{"formula": "CrAu₈", "sg": "I4/mmm", "xc": "r2SCAN meta-GGA", "calculated bandgap [eV]": 0.00}
{"formula": "CuLuSe₂", "sg": "P3m1", "case": "at the lattice parameters of CuGaSe₂", "xc": "DFT (PBEsol)", "remark": "without LO-TO splitting", "top zone-centre optical mode [1/cm]": 234}
{"formula": "AgScTe2", "sg": "P-4m2", "xc": "r2SCAN meta-GGA", "remark": "doubtful", "c-axis lattice thermal conductivity at 300 K [W/(m·K)]": 0.770}
{"formula": "CaO₂ (calcium dioxide)", "sg": "Immm", "case": "ε_biax = -1.5% in the (100) plane", "xc": "HSE06+BSE", "lowest direct exciton binding energy [eV]": 2.138}
{"formula": "Ti₆BP₂", "sg": "P6̄2m", "xc": "DFT (PBEsol)", "calculated bandgap [eV]": 0.00}
{"formula": "K₄H₂ClBr", "sg": "P2/m", "xc": "HSE06 hybrid DFT", "cell volume per atom [Å³/atom]": 29.0}
{"formula": "LaYPt2B2N2", "sg": "P4mm", "xc": "DFT (PBEsol)", "C33 [GPa]": 409.5, "C44 [GPa]": 86.95, "Poisson's ratio νH in the Hill approximation": 0.285, "polycrystalline longitudinal elastic wave velocity vl [km s⁻¹]": 5.648, "vt (polycrystal) [km s⁻¹]": 3.099, "θD from elastic constants [K]": 431.5}
{"formula": "K₂InGaH₄", "sg": "Amm2", "xc": "r2SCAN meta-GGA", "average electron effective mass [mₑ]": 0.14}
{"formula": "Zr₂AgAuZn₂", "sg": "P6̄m2", "case": "at 5 gigapascals", "xc": "HISS", "lowest zone-centre optic mode frequency (negative when imaginary) [1/cm]": 87.39}
{"formula": "ZnSnAsSb", "sg": "R3m", "xc": "r2SCAN meta-GGA", "unit-cell parameter a [Å]": 4.283, "length of lattice vector c [Å]": 21.38, "crystallographic density Dx [g/cm³]": 5.585, "mean nearest-neighbor separation [Å]": 2.601}
{"formula": "WMo₈", "sg": "I4/mmm", "case": "ε_biax = +2.4% in the (100) plane", "xc": "PET-MAD-S 1.6 (machine-learned potential)", "strain energy per atom [meV per atom]": 19.80, "⟨σ∥⟩ (tension positive) [GPa]": 8.474}
{"formula": "MgRh₂", "sg": "Fd3̄m", "xc": "HSEsol", "bulk modulus B0 [GPa]": 179}